Calculated properties

Task: estimate the r2SCAN result for an In atom (neighbours O at 2.04, 2.06, 2.10, 2.25 and 2.41 Å; nearest metal Ga at 3.29 Å) in amorphous phase of InGaZnO4 (270 K/ps quench) (pristine, quenched model 6) (remark: not checked against measurements; a learned potential made the glass).
Answer: initial-state In 1s core-level binding energy shift relative to the In average in the defect-free film -0.04 eV